With HSE, we obtain for SrThF6 (space group #148) (remark: without LO-TO splitting) a highest Γ-point phonon frequency of 560 1/cm.
Calculations on SrAs2Se2S2 (space group #1) with optB88-vdW yield a conduction-band effective mass of 0.30 m_0.
Calculations on Y2InN (space group #194) with HSE03 yield a calculated band gap of 0.00 eV.
With PET-OMAD-S (machine-learned potential), we obtain for ordered Sn0.4375Ge0.5625 (space group #156) a volume per atom of 27.8 A^3/atom.
With evGW@r²SCAN, we obtain for Be2GeSiP4 (space group #82) a calculated direct gap E_g,dir of 2.109 eV.
Calculations on MnRu2Sb (space group #225) with GGA-PBEsol yield a ΔE_f of -0.07 eV/atom.
With r²SCAN, we obtain for Sr2AsBr (space group C2/m) a low-frequency dielectric constant of 11.6.
Calculations on Rh3Sb (space group #194) with SevenNet-0 (machine-learned potential) (remark: without LO-TO splitting) yield a highest Γ-point phonon frequency of 192 1/cm.
Calculations on RbLaSeTe (space group #160) with r²SCAN yield a conduction-band effective mass of 0.63 m_0.
Calculations on Rb2AgBi (space group #63) with LDA (remark: without LO-TO splitting) yield a highest Γ-point phonon frequency of 182 1/cm.
Calculations on cubic Mn2RuSn (space group #216) (lattice parameters set to Mn2FeSn values) with LDA (VWN) yield a magnetization M of 1.36 Bohr magnetons per atom.
Calculations on ordered AlAs0.2Sb0.8 (space group #160) with MACE-MPA-0 (machine-learned potential) yield a bulk modulus of 55 GPa.
With r²SCAN+SOC, we obtain for CaLaIrGa (space group Amm2) a ΔE_f of -0.65 eV/atom.
With GGA-PBEsol, we obtain for InBN2 (space group #115) (remark: doubtful) a direction-averaged optical dielectric constant of 8.185 and a static refractive index n(0) averaged over directions of 2.861.
Calculations on VIrPb (space group #216) with HSE yield a ΔE_f of -0.06 eV/atom.
Calculations on Ga4AlN5 (space group I-4) with r²SCAN yield a low-frequency dielectric constant of 9.5.